First-principles data

Ti7O3 (P63)
functional: PBEsol
density: 5.13 g/cc
energy relative to the most stable decomposition products: 8 meV per atom
density of states at the Fermi level: 0.61 per eV per atom